First-principles data

According to HSE, diindium pentatelluride (space group #12) has a density of electronic states g(E) within roughly 0.2 eV on either side of the Fermi level of 0.345 states/eV per atom.
At the r²SCAN level, Ta4V6GeSi (space group #164) (+2% (0001) biaxial strain) shows a cell parameter a of 5.045 Å, a c-axis lattice parameter of 8.218 Å, a ρ_calc of 10.36 g/cm^3, an avg. NN distance r_NN of 2.613 Å, a smallest first-neighbour distance of vanadium of 2.431 Å and a longest V bond length in the first coordination shell of 2.614 Å.
According to r²SCAN, La2Co4GeSb3 (space group #115) has an atomic volume of 19.2 Å3/atom.
According to PET-MAD-S 1.6 (machine-learned potential), tetragonal perovskite strontium hafnate (ε_[110] = +0.75%, uniaxial) has a strain energy of 0.641 meV/atom and a stress along the uniaxial loading direction (positive for tension) of 2.015 GPa.